Calculated properties

LaPd3 (#221) by a learned potential, Reuss's bound at 300 K, on a structure that the potential relaxed and DFT didn't -> MLIP-predicted bulk modulus (Reuss average) at 300 K 119.3 GPa
BaGaAlO4 (#173) by HSE06 -> calculated band gap 5.49 eV
K2MgGa3F12 (#224) by r2SCAN -> bulk modulus B0 91 GPa
TaNb2N4 (P4/mmm), wavelength: 633, thickness: 10 by PBEsol -> lowest plasma energy Ep over electric-field directions 7.18 eV, Ep,mid/Ep,max of the three principal plasma energies 0.96, reflectivity at 633 nm 45 %, −Re(ε)/Im(ε) at a wavelength of 633 nm 0.00, lightness L* 78, a* value -10
Sr3Pd2O5 (#71) by r2SCAN+rVV10 -> magnetic moment per atom 0.00 μ_B/atom
TiGeCl6 (#146), (10-14) surface by r2SCAN+rVV10 -> surface energy γ 0.21 J m⁻²
Sc7HfIr16Al8 (Fm-3m) by fully quasi-harmonic phonons in HSE06 (with r2SCAN's k-mesh correction) -> mean linear thermal expansivity at T = 300 K from fully quasi-harmonic HSE06 phonons 7.3 10⁻⁶/K
GeB2O5 (#14) by HSE06 -> magnetic moment per atom 0.00 μ_B/atom
Mg3TaN3F (#221) by r2SCAN -> bulk modulus B0 204 GPa
LiZr2Rh2CuSn2 (#160) by HSE06 -> calculated min. direct gap 0.86 eV
Tl2PdSe2 (#36), (041) surface by r2SCAN+rVV10 (remark: perhaps lowered by a distortion) -> surface energy γ 0.44 J m⁻²
NaAl(CN2)2 (#12) by B3LYP -> magnetic moment per atom 0.00 μ_B/atom
rosiaite-type SrSb2O6 by r2SCAN+rVV10 -> density ρ 5.49 g cm⁻³, atomization energy per atom 4.87 eV per atom
CsCuO (Cmcm), temperature: 300, bands: hse06, carriers: holes, doping: 19 by r2SCAN's bands fitted to HSE06's (with spin-orbit coupling) -> band gap used in the calculation (HSE06 with spin-orbit coupling) 2.25 eV
RbLaSiO4 (#19), temperature: 300 by r2SCAN -> r2SCAN BTE lattice thermal conductivity along c at 300 K 1.85 W/(m K)
TbReCo (#156), (10-12) surface by r2SCAN -> surface energy γ 1.89 J m⁻²